r2SCAN+rVV10 gives C2H7N5O4 (space group #14) a calculated direct band gap of 2.79 eV.

r2SCAN gives La(SeO4)Cl (space group #12) an electric field gradient (EFG) V_zz at chlorine nuclei of 3.15 ×10²¹ V/m², an asymmetry parameter of the electric field gradient at Cl of 0.47, a magnitude of the Cl quadrupole coupling constant of 6.22 MHz and a frequency of the uppermost Cl NQR line of 3.22 MHz.

r2SCAN gives Co3Ga (space group #194) a N(E_F) of 1.18 per eV per atom.

r2SCAN+rVV10 predicts that Sb2Te2O7 (space group C2/m) has a m_e* of 1.10 m_e.